Calculated properties

ZB GaAs, defect pair of a Ga vacancy and an As-on-Ga antisite (VGa–AsGa), charge 0, spin 1/2, about C1 symmetry, nucleus: As with 4 Ga at 2.45 to 2.48 Å, 4.05 Å from the atom with the most spin; DD-PBE0 on HSE06 geometries (remark: probably depends on the cell's size; the isotropic part lacks core polarization); Fermi contact hyperfine constant of ⁷⁵As 15.5 MHz; axial hyperfine interaction parameter b for ⁷⁵As (where A∥ = a + 2b) 19.0 MHz